First-principles data

r²SCAN gives a tetragonal Ti2TaMo2(001) slab (I4/mmm) a surface energy per unit area of 1.52 J/m^2.

r²SCAN predicts that the (0001) surface of Ni15ZnSi24 (P3m1) (no spin) has a surface energy per unit area of 1.57 J/m^2.

r²SCAN+rVV10 gives a cubic Ti6Pd7Al16(111) slab (Fm-3m) a surface energy per unit area of 1.78 J/m^2.

r²SCAN+rVV10 predicts that an orthorhombic La5Bi4Se(011) slab (Immm) has a surface energy per unit area of 0.83 J/m^2.